vacuum-separated Hf0.5Zr0.5O2 (001) slab containing 6 cation layers and constructed from the monoclinic structure (space group P21/c), alternating Hf/Zr layers, coverage of 1 NH3 per 27 Å² surface cell on each side
functional: HSE06 on r2SCAN+rVV10 geometries
remark: not checked against measurements; sensitive to the arrangement of H; the k-mesh can miss a band edge
ionization energy of the surface with the higher vacuum level: 6.70 eV
ionisation energy on the lower-vacuum-level side: 6.55 eV
electron affinity (EA) at the higher-vacuum-level face: 1.82 eV
EA (lower-vacuum-level face): 1.66 eV
computed bandgap (counting any surface states): 4.89 eV

free-standing α-Al2O3(01-12) slab (corundum, R-3c) with 8 cation layers, indices based on a 4.8 × 4.8 × 13.0 Å unit cell, F substituted for 1 O per 24 Å² on each face, 2 F per O removed
functional: r2SCAN+rVV10
remark: not checked against measurements; the k-mesh can miss a band edge
mean IE of the two faces: 9.39 eV
EA (average of both surfaces): 3.58 eV
computed bandgap (counting any surface states): 5.81 eV

a free-standing (001) film of 2 cation layers cut from non-polar orthorhombic (Pbcn) HfO2, indexed on a 4.9 × 5.7 × 5.2 Å cell, bare
functional: one-shot HSE06 on r2SCAN+rVV10 orbitals and geometries
remark: not checked against measurements; the film left that phase as it relaxed, and what it became depends on the search; the k-mesh can miss a band edge
mean IE of the two faces: 7.86 eV
EA (average of both surfaces): 2.07 eV
computed bandgap (counting any surface states): 5.78 eV

isolated slab of 5 cation layers cleaved from bulk rutile TiO2 (P42/mnm) along the (101) plane, nothing adsorbed on either face
functional: HSE06 on r2SCAN+rVV10 geometries
remark: this method missed its lab check; the k-mesh can miss a band edge
ionisation energy I from bulk E_v (mean of top and bottom faces): 7.50 eV

freestanding (011)-oriented ZrO2 thin film 8 cation layers thick, cut from the ferroelectric orthorhombic Pca2_1 phase, polar axis ∥ c, 1×2 cell (76 Å²), OH⁻ adsorption on the (+) face and H⁺ adsorption on the (−) face, 3 each per cell
functional: one-shot HSE06 on r2SCAN+rVV10 orbitals and geometries
remark: not checked against measurements; it may have no barrier to the lower form; sensitive to the arrangement of H; only metastable; the k-mesh can miss a band edge
ionisation energy E_I on the P+ side: 7.08 eV
ionization energy of the negative polar surface: 7.11 eV
depth of the conduction band minimum below the vacuum level of the positive polar face: 2.09 eV
P− surface electron affinity: 2.12 eV
computed bandgap (counting any surface states): 4.99 eV

substrate-free (100) film of beta-Ga2O3 (C2/m) made up of 6 cationic layers, Miller indices referred to a 12.2 × 3.0 × 5.8 Å cell, clean surface
functional: one-shot HSE06 on r2SCAN+rVV10 orbitals and geometries
remark: this method missed its lab check; the k-mesh can miss a band edge
ionisation energy I from bulk E_v (mean of top and bottom faces): 8.18 eV